First-principles data

[DFT-HSE06] SrW2O6 (C2/m): volume = 14.0 Å³ per atom
[B3LYP] Mg31GaGe16 (I-43m): net magnetic moment = 0.00 μB per atom